Q: What does GAM give for cubic Sr₂Si (+0.8% biaxial strain in the (001) plane)?
A: The energy relative to the unstrained cell is 0.520 meV/atom and the mean in-plane stress, positive in tension is 0.575 GPa.

Q: What does WC give for trigonal GeSi₂ in P3m1 (+2.4% uniaxial strain along [0001])?
A: The energy relative to the unstrained cell is 6.099 meV/atom and the uniaxial stress, positive in tension is 3.886 GPa.

Task: estimate the r2SCAN+D3(BJ)-ATM result for 2H-ScCuO2 in P63/mmc (-2% uniaxial strain along [1-100]).
Answer: energy relative to the unstrained cell 3.016 meV/atom and uniaxial stress, positive in tension -3.825 GPa

Task: estimate the PET-OMAD-S (machine-learned potential) result for trigonal YScInN₃ in P3m1 (-3% biaxial strain in the (0001) plane).
Answer: energy relative to the unstrained cell 29.35 meV/atom and mean in-plane stress, positive in tension -13.01 GPa

Task: estimate the optPBE-vdW result for tetragonal CdAs₂ in I4₁22 (-4.5% biaxial strain in the (110) plane).
Answer: energy relative to the unstrained cell 33.91 meV/atom and mean in-plane stress, positive in tension -4.773 GPa

Task: estimate the DFT-r2SCAN result for monoclinic ordered MgSnP₁.₅As₀.₅ in C2 (+2.25% biaxial strain in the (001) plane).
Answer: energy relative to the unstrained cell 7.800 meV/atom and mean in-plane stress, positive in tension 2.137 GPa

Q: What does Stillinger-Weber (force field) give for Cd4HgS3Te2 in R3m (+6.75% shear strain between [11-20] and [1-100])?
A: The energy relative to the unstrained cell is 10.26 meV/atom and the shear stress is 1.750 GPa.

Task: estimate the WC result for cubic ordered Cd₀.₇₅Zn₀.₂₅O in P4̄3m (-1% biaxial strain in the (110) plane).
Answer: energy relative to the unstrained cell 1.107 meV/atom and mean in-plane stress, positive in tension -1.132 GPa